Calculations on a metal with a share of the trapped electrons at interstitial H (charge -1; with two electrons trapped on metals) in amorphous In-Zn oxide (In:Zn = 2:1) with DFT (r2SCAN) (remark: such values missed their lab check, which had only other elements; a learned potential made the glass; most sites may ionize in a larger cell; some sites aren't minima in HSE06; most sites include a lasting rearrangement of the glass; most sites are probably less stable than at charge +1) yield a size of the quadrupole coupling C_Q of ¹¹⁵In (mean over the 7 sites where it's bonded to 5 O) of 164 MHz.

Calculations on a metal with a share of the trapped electrons at interstitial H (charge -1; with two electrons trapped on metals) in a-InGaZnO (In:Ga:Zn = 2:1:2) with DFT (r2SCAN) (remark: such values missed their lab check, which had only other elements; a learned potential made the glass; most sites may ionize in a larger cell; some sites aren't minima in HSE06; most sites include a lasting rearrangement of the glass; most sites are probably less stable than at charge +1) yield a size of the quadrupole coupling C_Q of ¹¹⁵In (mean over the 9 sites where it's bonded to 5 O) of 244 MHz.

With HSE06 on r2SCAN geometries, we obtain for the nearest metal to an H on metal at an O vacancy holding one H (charge -1; with two electrons trapped on metals) in amorphous indium zinc oxide with an atomic In:Zn ratio of 5:1 (remark: such values missed their lab check, which had only other elements; a learned potential made the glass; most sites may ionize in a larger cell; some sites aren't minima in HSE06; most sites are probably less stable than at charge +1) a size of the quadrupole coupling C_Q of ¹¹⁵In (mean over 11 sites where that is In) of 311 MHz, a size of the quadrupole coupling C_Q of ¹¹⁵In (lowest of 11 sites where that is In) of 160 MHz, a size of the quadrupole coupling C_Q of ¹¹⁵In (highest of 11 sites where that is In) of 448 MHz, a scatter (1σ) of the size of the quadrupole coupling C_Q of ¹¹⁵In (over 11 sites where that is In) of 107 MHz, a size of the quadrupole coupling C_Q of ¹¹⁵In (mean over the 7 sites where it's bonded to 4 O and 1 H) of 342 MHz and a size of the quadrupole coupling C_Q of ¹¹⁵In (mean over the 3 sites where it's bonded to 5 O and 1 H) of 194 MHz.

Calculations on a metal with a share of the trapped electrons at interstitial H (charge -1; with two electrons trapped on metals) in a-InGaZnO (In:Ga:Zn = 1:4:1) with DFT (r2SCAN) (remark: such values missed their lab check, which had only other elements; a learned potential made the glass; some sites may ionize in a larger cell; some sites aren't minima in HSE06; most sites include a lasting rearrangement of the glass; most sites are probably less stable than at charge +1) yield a size of the quadrupole coupling C_Q of ¹¹⁵In (mean over 33 sites where that is In) of 304 MHz, a size of the quadrupole coupling C_Q of ¹¹⁵In (lowest of 33 sites where that is In) of 134 MHz, a size of the quadrupole coupling C_Q of ¹¹⁵In (highest of 33 sites where that is In) of 496 MHz, a scatter (1σ) of the size of the quadrupole coupling C_Q of ¹¹⁵In (over 33 sites where that is In) of 82 MHz, a size of the quadrupole coupling C_Q of ¹¹⁵In (mean over the 9 sites where it's bonded to 3 O) of 356 MHz and a size of the quadrupole coupling C_Q of ¹¹⁵In (mean over the 16 sites where it's bonded to 4 O) of 301 MHz.